| crystal | symmetry | system | method | remark | result |
|---|---|---|---|---|---|
| Cd3HgZn3Se7 | R3m | - | PET-MAD-S 1.6 (machine-learned potential) | without LO-TO splitting | top zone-centre optical mode 233 1/cm |
| KCuC2 | P4/mmm | - | r2SCAN | - | ρ 2.362 g/cm^3; nearest-neighbor distance averaged over all atoms 1.849 Å; lattice parameter a 4.260 Å; c 4.906 Å; mean bond length between the K site and its 8 nearest neighbours 3.076 Å |
| La3O4Br | P4/mmm | - | PBEsol | - | computed minimum direct band gap 3.046 eV |
| TiSi5C6 | P3m1 | - | r2SCAN | - | hole effective mass (harmonic mean over directions) 0.750 m_e |
| InPd5As | P4/mmm | - | PBEsol+SOC | doubtful: it includes the strain energy of another functional's geometry | formation energy per atom -0.50 eV/atom |
| sodium manganese trichloride | R-3 | +3% biaxial strain parallel to (11-20) | LMBJ | - | total magnetic moment per atom 1.00 μ_B/atom |
| CsKAg2ZrS4 | P2 | +1.2% biaxial strain parallel to (010) | PBEsol | - | minimum optical phonon frequency ω_min at the Γ point (imaginary modes negative) 21.68 1/cm; mean electronic dielectric constant ε∞ 4.842; direction-averaged n(0) 2.200 |
| CuAuCdGeS3Te | P1 | 1 GPa | optPBE-vdW | doubtful: the gap is so narrow that the bands may be crossed or inverted | computed minimum direct band gap 0.086 eV |
| Nb2AuC | R-3m | - | PBEsol | - | cell volume per atom 14.7 Å3/atom |
| Zr2AlSiGe | Imm2 | - | HSE06 | - | formation energy per atom -0.77 eV/atom |
| Ru5Ni | P-6m2 | +3.6% uniaxial strain along [1-100], other dimensions held | r2SCAN | - | nearest-neighbor distance averaged over all atoms 2.603 Å; shortest bond length from Ru to its first coordination sphere 2.577 Å; maximum distance from Ru to its first-shell neighbors 2.761 Å |
| ordered AlAs0.5P0.5 | R3m | - | PBEsol | - | bulk modulus B 79 GPa |
| GaAl2Sb3 | P3m1 | 2 GPa | GW (G0W0@PBE) | - | computed energy gap 1.14 eV |
| BeHg3S2Te2 | R3m | at the lattice parameters of BeCd3S2Te2 | r2SCAN | without LO-TO splitting | top zone-centre optical mode 588 1/cm |
| In3Al2P2Sb3 | R3m | -1.5% biaxial strain in the (0001) plane | SevenNet-0 (machine-learned potential) | - | E_strained − E_unstrained 3.316 meV atom⁻¹; mean in-plane normal stress in the tension-positive convention -1.212 GPa |
| Co2AlGe2 | P-3m1 | - | HSE06 | - | formation energy per atom -0.10 eV/atom |
| CsAlS2 | C2/c | - | evGW@r2SCAN | - | computed minimum direct band gap 6.068 eV |
| AcAgOSe | P4/nmm | +1.5% biaxial strain in (110), no Poisson relaxation | r2SCAN+D3(BJ) | - | minimum optical phonon frequency ω_min at the Γ point (imaginary modes negative) 39.12 1/cm; mean electronic dielectric constant ε∞ 6.320; direction-averaged n(0) 2.514 |
| AgInSn | Ima2 | - | HISS | - | mean density of states in a window of roughly ±0.4 eV centred on EF 0.334 states/eV per atom; mixing energy relative to AgIn2 and AgSn2 in the I4/mcm structure -18.12 meV atom⁻¹ |
| LiFeZr2O6 | R3 | - | PBEsol+DMFT | - | maximum long-time d-shell magnetic moment in the paramagnetic phase 4.712 μB; maximum instantaneous local moment of a d shell 4.739 μB |
| Ta2TiCo9 | P-3m1 | - | r2SCAN | - | minimum optical phonon frequency ω_min at the Γ point (imaginary modes negative) 107.7 1/cm |
| Pb2AlNbO6 | Fm-3m | - | LDA | - | computed minimum direct band gap 2.570 eV |
| La2CdO2 | Fmmm | - | HSE06 | - | computed energy gap 0.00 eV |
| eta-AuSn4 | Ccce | +1.5% strain applied along the [100] axis | r2SCAN | - | minimum optical phonon frequency ω_min at the Γ point (imaginary modes negative) 30.26 1/cm |
| Zr2TaC3 | P-3m1 | - | PBEsol | - | mean density of states in a window of roughly ±0.2 eV centred on EF 0.253 states/eV per atom |
| SrLu2S2H4 | I4/mmm | - | r2SCAN | - | cell volume per atom 14.6 Å3/atom |
| MnGaGe | P4/nmm | -2.4% strain applied along the [100] axis | r2SCAN | - | cell volume per atom 15.6 Å3/atom |
| Au3VTe4 | P-43m | - | PBEsol | - | minimum optical phonon frequency ω_min at the Γ point (imaginary modes negative) 35.13 1/cm; optical birefringence (extraordinary minus ordinary) 0.000 |
| hafnium indium carbide | R-3m | - | PBEsol+SOC | - | mean density of states in a window of roughly ±0.2 eV centred on EF 0.245 states/eV per atom; mean Fermi speed 6.052 10⁵ m/s |
| Fe2CoPt3 | P2/m | - | WC | - | total magnetic moment per atom 1.50 μ_B/atom |
| SiC2N4 | Pn-3m | - | HSE06 | - | computed energy gap 5.57 eV |
| NbAu2 | P6/mmm | 12 GPa | r2SCAN | - | (V − V0)/V0 -5.208 % |